| crystal | symmetry | case | theory | result |
|---|---|---|---|---|
| Pd6 Sn1 Te2(10-10) | P-62m | slab thickness = 19.3 Å | DFT-PBEsol | density of states within about 0.2 eV of the Fermi energy 0.453 states/eV per atom |
| Co3 Fe1 Sc4(100) | I4/mmm | slab thickness = 4.3 Å | hybrid DFT (HSE06) | density of states within about 0.2 eV of the Fermi energy 0.500 states/eV per atom; spin polarization near the Fermi level -21.21 %; largest local spin magnetic moment μ_spin 2.911 μB |
| 1T-TaTe2 | P-3m1 | sheet, 1 layer | DFT (LDA) | density of states within about 0.2 eV of the Fermi energy 0.716 states/eV per atom |
| Ca1 La1 | - | (110) slab, approximately 10 Å thick, {100} in cubic notation, with lithium replacing the outermost calcium | optB88-vdW | density of states within about 0.2 eV of the Fermi energy 1.313 states/eV per atom |
| Ag1 Al2 Zr2(100) | P4/mbm | slab thickness = 16.6 Å | DFT-PBEsol | density of states within about 0.2 eV of the Fermi energy 0.624 states/eV per atom |
| Fe1 Ta4 Zn1(101) | P4/mcc | slab thickness = 7.8 Å | DFT (r2SCAN) | density of states within about 0.2 eV of the Fermi energy 1.036 states/eV per atom |
| Sc4ZrCu5 | P4/mmm | (110) surface, 9.0 Å film | DFT-PBEsol | density of states within about 0.2 eV of the Fermi energy 1.019 states/eV per atom |
| Ge1 Sc1 Te1 | P4/nmm | - | DFT-PBEsol | density of states within about 0.2 eV of the Fermi energy 0.475 states/eV per atom; isotropic shear modulus μ (Hill approximation) 46.27 GPa; modulus of elasticity (Hill average) 114.9 GPa; single-crystal elastic constant C11 138.2 GPa; single-crystal elastic constant C12 57.42 GPa; single-crystal elastic constant C13 41.83 GPa |
| Fe1 Zn2(001) | Cmcm | slab thickness = 8.4 Å | DFT (r2SCAN) | density of states within about 0.2 eV of the Fermi energy 0.526 states/eV per atom; spin polarization near the Fermi level -44.96 %; largest local spin magnetic moment μ_spin 3.016 μB |
| Fe2 Ge1(10-10) | P-62m | slab thickness = 5.7 Å | DFT-PBEsol | density of states within about 0.2 eV of the Fermi energy 0.930 states/eV per atom; spin polarization near the Fermi level -54.74 %; largest local spin magnetic moment μ_spin 2.501 μB |
| Ag2 Al1 Cu1 Sc4 | R-3m | - | DFT (LDA) | density of states within about 0.2 eV of the Fermi energy 0.912 states/eV per atom |
| B2 Ir1(100) | Pmmn | slab thickness = 7.8 Å | DFT (LDA) | density of states within about 0.2 eV of the Fermi energy 0.240 states/eV per atom |